First-principles data

formula  space group  system  theory  remark  result
tetragonal calcium nickel antimonide (CaNi4Sb2)  No. 136  (100) slab, film thickness 3.8 Å  DFT (PBEsol)  -  WF 4.50 eV
triclinic LuWO4Cl  No. 2  neutral lutetium-site vacancy, 42-atom supercell, referenced to the pure elements  mBEEF  doubtful: it includes the strain energy of another functional's geometry  energy of formation 13.27 eV
orthorhombic CaMgPd intermetallic  No. 62  (001) slab, film thickness 12.6 Å  hybrid DFT (HSE06)  -  WF 2.81 eV
monoclinic manganese nickel sulfide (MnNi2S6)  No. 12  freestanding sheet, 1-layer-thick film  rVV10  -  EA 5.66 eV
tetragonal calcium platinum germanide (CaPt4Ge2)  No. 136  neutral germanium interstitial, 28-atom supercell, referenced to the pure elements  DFT (PBEsol)  -  energy of formation 2.09 eV
Zn2Ge2Sb3As  C2  -  MACE-MPA-0 (machine-learned potential)  -  ΔHf -0.03 eV atom⁻¹
C40 CrSi2  P6222  Cd substituting for Si, 16.7% Cd  DFT (PBEsol)  doubtful: the moment doesn't fit the electron count, so bands are partly filled on this k-mesh  net spin magnetic moment per cell 0.603 μB; highest spin magnetic moment among all atomic sites 0.232 μB
BeZn4S3Te2  R3m  -  DFT (r2SCAN)  -  volume per atom 22.0 Å³ per atom
Li (lithium)  -  film, in (0001) orientation,, ≈15 Å thick, Li → Mg substitution at the outermost Li sites  LDA (VWN)  -  electronic density of states near the Fermi level (within about 0.2 eV) 0.532 states/eV per atom
monoclinic barium strontium lead selenide (Ba2SrPbSe4)  No. 10  neutral selenium-site vacancy (next to 3 Ba, 2 Pb and 1 Sr), 32-atom simulation cell  evGW0@r2SCAN  doubtful  calculated largest eigenvalue gap in the neighborhood of the Fermi level 2.092 eV
tetragonal hafnium telluride (Hf3Te2)  No. 139  hafnium-site bismuth (13-fold site), on 1 of 15 sublattice sites  OFR2  -  electronic density of states near the Fermi level (within about 0.4 eV) 0.539 states/eV per atom
BiSbTe3  Pmn21  sheet, 2 layers  rVV10  -  reciprocal of the direction-averaged inverse hole effective mass 0.475 m₀